Relaxed structures from a DFT study of the aqueous cleavage of the Si-O bond of Si(OH)2F-OSi(OH)3 (a cluster model of SiO2) by acid hydrolysis with H3O⁺; 2 further explicit waters

They can include metastable forms and fragments. Learned potentials proposed many of the starting structures.

The reactants' complex (1 F, 12 H, 9 O and 2 Si atoms, charge +1, singlet), relaxed in B3LYP-D4 in a continuum of water:
24
pbc="F F F"
O 2.836 1.978 1.09
Si 1.723 1.107 0.3
O 2.162 0.59 -1.187
O 0.405 2.067 0.092
O 1.334 -0.244 1.111
Si 0.348 -1.49 1.408
O -0.043 -2.34 0.102
O -1.026 -1.014 2.151
F 1.14 -2.465 2.403
O -0.002 -0.937 -2.211
O -1.603 0.913 -1.291
O -3.055 -0.104 0.489
H 3.652 1.566 1.416
H 2.525 1.223 -1.827
H 0.095 2.632 0.819
H -0.055 -1.913 -0.793
H -0.989 -0.496 2.971
H -1.079 0.173 -1.744
H -0.923 1.447 -0.79
H 0.871 -0.49 -2.157
H -2.232 0.469 -0.571
H -2.428 -0.489 1.144
H -0.063 -1.337 -3.093
H -3.592 -0.845 0.168

The products' complex (1 F, 12 H, 9 O and 2 Si atoms, charge +1, singlet), relaxed in B3LYP-D4 in a continuum of water:
24
pbc="F F F"
O 3.504 0.223 1.584
Si 2.089 0.069 0.802
O 2.068 -1.061 -0.388
O 1.006 -0.457 1.934
O 1.688 1.477 0.108
Si -0.764 -0.27 -2.17
O -0.664 1.096 -1.304
O 0.686 -0.712 -2.723
F -1.667 -0.063 -3.475
O -1.528 -0.836 1.381
O -2.315 1.561 0.807
O -1.499 -1.376 -1.205
H 4.257 0.654 1.152
H 2.151 -2.002 -0.165
H 1.082 -0.13 2.846
H -1.339 1.329 -0.616
H 1.352 -0.89 -2.017
H -1.896 0.111 1.299
H -2.028 2.293 1.379
H -0.551 -0.738 1.635
H -3.269 1.689 0.671
H 0.876 1.493 -0.448
H -1.698 -2.271 -1.524
H -1.544 -1.186 0.437

An intermediate (1 F, 12 H, 9 O and 2 Si atoms, charge +1, singlet), relaxed in B3LYP-D4 in a continuum of water:
24
pbc="F F F"
O -2.552 1.299 -1.859
Si -1.951 0.673 -0.482
O -3.266 0.043 0.237
O -1.226 1.823 0.467
O -0.788 -0.423 -0.71
Si 0.674 -0.687 -1.423
O 1.915 0.274 -0.817
O 1.015 -1.872 0.068
F 0.393 0.32 -2.744
O 1.154 1.387 1.429
O 0.978 -2.029 -2.328
O 0.696 -0.897 2.564
H -1.932 1.574 -2.553
H -3.196 -0.309 1.137
H -1.729 2.599 0.761
H 2.191 0.985 -1.418
H 1.86 -2.353 0.053
H 0.226 1.671 1.135
H 1.586 1.02 0.586
H 1.009 0.567 2.013
H 0.952 -1.884 -3.286
H 0.883 -1.538 0.999
H 1.304 -1.245 3.237
H -0.198 -0.999 2.935

An intermediate (1 F, 12 H, 9 O and 2 Si atoms, charge +1, singlet), relaxed in B3LYP-D4 in a continuum of water:
24
pbc="F F F"
O 2.43 1.832 0.141
Si 0.97 1.517 -0.482
O 0.093 2.873 -0.597
O 1.2 0.729 -1.906
O 0.175 0.376 0.437
Si -1.673 -0.193 0.499
O -1.549 0.042 2.128
O -1.952 1.057 -0.552
F -3.267 -0.727 0.531
O 0.648 -1.805 -1.938
O 1.6 -0.892 2.078
O -1.1 -1.643 -0.145
H 2.526 2.432 0.897
H -0.865 2.687 -0.679
H 1.617 1.165 -2.667
H -2.339 -0.21 2.63
H -2.865 1.148 -0.863
H 1.41 -2.34 -1.648
H 0.762 -0.161 1.116
H 0.957 -0.842 -2.03
H 2.014 -1.671 1.672
H 1.058 -1.242 2.805
H -1.778 -2.33 -0.255
H -0.071 -1.799 -1.171

An intermediate (1 F, 12 H, 9 O and 2 Si atoms, charge +1, singlet), relaxed in B3LYP-D4 in a continuum of water:
24
pbc="F F F"
O 2.893 -0.124 0.951
Si 1.378 0.375 1.241
O 0.974 0.036 2.776
O 1.194 1.961 0.973
O 0.284 -0.456 0.254
Si 0.246 -0.699 -1.577
O 1.769 -0.072 -1.616
O -0.112 -2.277 -1.294
F 0.059 -0.783 -3.239
O -1.09 0.436 -1.547
O -1.687 -1.491 1.372
O -1.493 2.16 0.212
H 3.114 -0.188 0.004
H 1.124 -0.853 3.133
H 0.283 2.265 0.77
H 2.159 0.069 -2.491
H -0.319 -2.802 -2.082
H -1.968 -0.979 2.149
H -0.536 -0.908 0.756
H -1.509 0.688 -2.389
H -1.496 -2.383 1.706
H -1.841 2.985 -0.167
H -1.299 1.148 -0.794
H -2.128 1.894 0.899
